compound	symmetry	case	functional	calculated band gap [eV]
ordered MgHf0.5Ti0.5N2	P2/m, monoclinic	+0.5% uniaxial strain along [001]	B3PW91	2.0